Calculated properties

Calculations on a Ru-on-Fe substitution in rhombohedral LiLa2FeO6 (space group No. 148) (substituted fraction x = 1/4) with hybrid DFT (HSE06) (remark: not the ground state) yield an energy of substitution of 0.11 eV.
With hybrid DFT (HSE06), we obtain for a Nb-on-Ti substitution in monoclinic titanium trialuminide (TiAl3) (space group No. 12) (substituted fraction x = 1/9) an energy of substitution of 0.10 eV.
With rVV10, we obtain for a Sn-on-In substitution (site 1 of 4) in rhombohedral In4Te2SeS (space group No. 160) (substituted fraction x = 1/16) an energy of substitution of 0.72 eV.
Calculations on a Nb-on-Pt substitution (site 1 of 2) in monoclinic TiSnPt2S8 (space group No. 10) (substituted fraction x = 1/4) with DFT-LDA (remark: doubtful: it includes the strain energy of another functional's geometry) yield an energy of substitution of -0.92 eV.
With DFT-LDA, we obtain for a Zn-on-Mg substitution in cubic Mg2Sc6CO (space group No. 225) (substituted fraction x = 1/6) (remark: doubtful: it includes the strain energy of another functional's geometry) an energy of substitution of -0.69 eV.
With r2SCAN-L, we obtain for a W-on-Sc substitution (10-fold site) in rhombohedral Sc3Pd2 (space group No. 148) (substituted fraction x = 1/18) (remark: doubtful: it includes the strain energy of another functional's geometry) an energy of substitution of 2.52 eV.
Calculations on a Cu-on-Ni substitution (next to 3 B and 10 Ni) in triclinic trinickel boride (Ni3B) (space group No. 1) (substituted fraction x = 1/24) with hybrid DFT (HSE06) (remark: doubtful: it includes the strain energy of another functional's geometry) yield an energy of substitution of 0.24 eV.
With r2SCAN+rVV10, we obtain for a Si-on-C substitution in tetragonal MgLa2CoC (space group No. 123) (substituted fraction x = 1/6) an energy of substitution of 0.37 eV.
With DFT (r2SCAN), we obtain for a S-on-O substitution (site 4 of 4) in haradaite (SrVSi2O7) (substituted fraction x = 1/28) an energy of substitution of 4.08 eV.
With hybrid DFT (HSE06), we obtain for Bi substituting for Cu in chalcopyrite CuBSe2 (space group I-42d) (1 in 10) (remark: doubtful: it includes the strain energy of another functional's geometry) an energy of substitution of 4.47 eV.
With DFT (PBEsol), we obtain for a S-on-As substitution in tetragonal MgZnSn2As4 (space group No. 82) (substituted fraction x = 1/16) an energy of substitution of -0.36 eV.
With DFT (PBEsol), we obtain for a C-on-N substitution (site 5 of 5) in monoclinic Sc3In3Ga2N8 (space group No. 12) (substituted fraction x = 1/24) an energy of substitution of 3.52 eV.
Calculations on Bi substituting for Si in BaSi2 (space group P4332) (1 in 32) with SevenNet-l3i5 (machine-learned potential) yield an energy of substitution of -0.05 eV.
With r2SCAN+rVV10, we obtain for a Lu-on-Sc substitution (site 1 of 3) in hexagonal MgSc5 (space group No. 187) (substituted fraction x = 1/20) (remark: doubtful: it includes the strain energy of another functional's geometry) an energy of substitution of 0.07 eV.
With PET-OMat-S (machine-learned potential), we obtain for Zn substituting for Mn in hexagonal MnCoGe (space group P63/mmc) (1 in 12) an energy of substitution of 0.65 eV.
Calculations on a P-on-Se substitution (site 4 of 8) in triclinic Cu4Ga3AlSe8 (space group No. 1) (substituted fraction x = 1/16) with hybrid DFT (HSE06) (remark: doubtful: it includes the strain energy of another functional's geometry) yield an energy of substitution of 1.65 eV.
Calculations on a Cr-on-Mo substitution in tetragonal Nb2MoSi2 (space group No. 127) (substituted fraction x = 1/6) with SOGGA yield an energy of substitution of 0.50 eV.
With DFT (PBEsol), we obtain for S substituting for Cl in La3Ga4Cl (space group I4/mcm) (1 in 4) an energy of substitution of -0.60 eV.
Calculations on S substituting for O (site 3 of 3) in Ta2Cr2O11 (space group R-3m) (1 in 22) with vdW-DF-C09 (remark: doubtful: it includes the strain energy of another functional's geometry) yield an energy of substitution of 2.27 eV.
Calculations on a Pb-on-Ga substitution in trigonal GaAl5 (space group No. 164) (substituted fraction x = 1/4) with MS2 (remark: doubtful: it includes the strain energy of another functional's geometry) yield an energy of substitution of 1.30 eV.
Calculations on Tl substituting for Hg (site 2 of 2) in Hg3ZnSe4 (space group I-42m) (1 in 12) with DFT (r2SCAN) yield an energy of substitution of 0.31 eV.
Calculations on a Ge-on-C substitution (next to 6 Ti) in trigonal HfTiGaC (space group No. 164) (substituted fraction x = 1/8) with r2SCAN+D3(BJ)-ATM yield an energy of substitution of 3.01 eV.
With AM05, we obtain for a Se-on-S substitution (next to 1 Ag, 3 Ba and 2 Bi) in monoclinic Ba2Ag5BiS6 (space group No. 12) (substituted fraction x = 1/18) (remark: doubtful: it includes the strain energy of another functional's geometry) an energy of substitution of 0.02 eV.
Calculations on a Sb-on-Sn substitution in monoclinic ZrSnS2Se2 (space group No. 9) (substituted fraction x = 1/4) with DFT-LDA (remark: doubtful: it includes the strain energy of another functional's geometry) yield an energy of substitution of 0.46 eV.